Computed values

1. NiAs-type MgTe(10-10) surface, thickness t = 18.3 Å: PBE average distance from each atom to its closest neighbor 2.953 Å, distance between the top and bottom atomic planes of the slab 17.23 Å, shortest interatomic distance d_min 2.905 Å